Computed values

Calculations on the (110) facet of tetragonal Mg2 N2 Zn1 [I4/mmm] (13.3-Å-thick slab) with r²SCAN+D3(BJ)-ATM yield an ionization energy of 4.45 eV. With vdW-DF-cx+U+SOC, we obtain for a free-standing 2D crystal of CdI2-type CoBr₂ (thickness 1 layer) an ionization energy of 6.57 eV. Calculations on the (100) facet of orthorhombic ordered Ga₀.₅Al₀.₅N [Pca2₁] (8.2-Å-thick slab) with DFT-LDA yield an ionization energy of 5.92 eV. With HSE06 hybrid DFT, we obtain for the (100) surface of SrInN [P4/nmm] (5.8 Å film) (remark: doubtful: this k-mesh is coarse for a metal) an ionization energy of 3.79 eV. Calculations on the (010) facet of orthorhombic Cd1 Pb1 Sn1 Te3 [Imm2] (12.6-Å-thick slab) with BEEF-vdW yield an ionization energy of 4.44 eV. Calculations on the (100) facet of monoclinic Hf1 Mg2 O4 [C2/m] (10.6-Å-thick slab) with HSE06 hybrid DFT yield an ionization energy of 7.36 eV. With r2SCAN meta-GGA, we obtain for the (100) facet of orthorhombic Cs1 H2 I1 [Pmmn] (10.8-Å-thick slab) an ionization energy of 5.44 eV. Calculations on the (010) facet of monoclinic Ba3 P4 Zn2 [C2/m] (6.5-Å-thick slab) with r2SCAN meta-GGA (remark: doubtful: the cells may differ in a second way, such as a distortion that only some of them made, so their differences needn't come from the stated change) yield an ionization energy of 2.85 eV. Calculations on the (100) facet of tetragonal O3 S1 Zn4 [I-42m] (9.6-Å-thick slab) with vdW-DF2 yield an ionization energy of 5.18 eV. With DFT (PBEsol), we obtain for the (11-20) facet of trigonal C4 Si1 Ta2 Ti1 [P3m1] (4.9-Å-thick slab) an ionization energy of 4.26 eV. With r2SCAN meta-GGA, we obtain for the (001) facet of monoclinic Cd1 Ga2 Ge1 O6 [C2/c] (10.5-Å-thick slab) an ionization energy of 7.24 eV. With r²SCAN+rVV10, we obtain for the (100) surface of Sc2V3O8 [C2/m] (5.0 Å film) an ionization energy of 1.38 eV. With BEEF-vdW, we obtain for the (010) surface of SiGe [Fmmm] (14.3 Å film, hydrogen-capped) an ionization energy of 4.61 eV. Calculations on the (100) facet of orthorhombic Ag3 As1 S4 [Pmn2₁] (7.7-Å-thick slab) with HISS yield an ionization energy of 6.87 eV. Calculations on the (11-20) facet of trigonal Ge1 Hg1 S1 [P3m1] (7.1-Å-thick slab) with r2SCAN meta-GGA yield an ionization energy of 5.51 eV. Calculations on the (010) facet of monoclinic ordered Sc₀.₅Ga₀.₅N [Cm] (5.1-Å-thick slab) with HSE06 hybrid DFT yield an ionization energy of 4.95 eV.